First-principles data

Calculations on tetragonal ZnZrO3 [I4/mcm] with HSE06 yield a formation energy of -2.35 eV/atom.

With PBEsol, we obtain for tetragonal Ti5Co3 [P4/mmm] (at 6 GPa) a calculated band gap of 0.00 eV.

With LDA, we obtain for VW2 [P21/m] (remark: doubtful: it includes the strain energy of another functional's geometry) a formation energy of -0.04 eV/atom.

With r2SCAN, we obtain for orthorhombic ordered Ti4Sn0.5Ge0.5N2O [Imm2] (biaxially strained by -2.4% in the (001) plane) (remark: doubtful) an energy relative to the unstrained cell of 17.09 meV/atom.